First-principles data

With r2SCAN+SOC + Boltzmann transport with a constant relaxation time, we obtain for NbRh (P2/m) (r2SCAN structure, axes b < a < c) (remark: the same calculation in r2SCAN missed its lab check on Hall coefficients for a constant mean free path; the lattice has imaginary phonons at 295 K in one or more functionals) an ordinary ⟨RH⟩ (295 K, B → 0, orientation average) of 1.28 ×10⁻¹⁰ m³/C. Calculations on BaTiSe3 (P63/mmc) (r2SCAN structure) with r2SCAN+SOC + Boltzmann transport with a constant mean free path (remark: the same calculation in r2SCAN missed its lab check; without dispersion, so weakly bound layers or chains may lie too far apart; so anisotropic that a polycrystal's value can lie far from the mean) yield an ordinary Hall coefficient R0 at 295 K in a weak field parallel to a (negative for electron-like carriers) of -62.9 ×10⁻¹⁰ m³/C, an ordinary Hall resistivity per unit field ρH/B at 295 K for weak B along c (negative for electron-like conduction) of 201 ×10⁻¹⁰ m³/C and an ordinary ⟨RH⟩ (295 K, B → 0, orientation average) of 24.9 ×10⁻¹⁰ m³/C. With r2SCAN+SOC + Boltzmann transport with a constant relaxation time, we obtain for rhombohedral In₃Te₄ (R-3m) (r2SCAN lattice parameters and atomic positions) (remark: the same calculation in r2SCAN missed its lab check on Hall coefficients for a constant mean free path; without dispersion, so weakly bound layers or chains may lie too far apart; so anisotropic that a polycrystal's value can lie far from the mean) an ordinary Hall coefficient R0 at 295 K in a weak field parallel to a (negative for electron-like carriers) of -22.7 ×10⁻¹⁰ m³/C, an ordinary Hall resistivity per unit field ρH/B at 295 K for weak B along c (negative for electron-like conduction) of -13.6 ×10⁻¹⁰ m³/C and an ordinary ⟨RH⟩ (295 K, B → 0, orientation average) of -19.7 ×10⁻¹⁰ m³/C. With HSE06 + Boltzmann transport with a constant relaxation time, we obtain for orthorhombic Ni₂GeP (Pbcm) (r2SCAN-relaxed structure, c < b < a) (remark: the same calculation in r2SCAN missed its lab check on Hall coefficients for a constant mean free path) an ordinary Hall coefficient R0 at 295 K in a weak field parallel to a (negative for electron-like carriers) of 0.651 ×10⁻¹⁰ m³/C, an ordinary RH (B ∥ b, B → 0, 295 K) of 0.278 ×10⁻¹⁰ m³/C, an ordinary Hall resistivity per unit field ρH/B at 295 K for weak B along c (negative for electron-like conduction) of -0.801 ×10⁻¹⁰ m³/C and an ordinary ⟨RH⟩ (295 K, B → 0, orientation average) of 0.043 ×10⁻¹⁰ m³/C.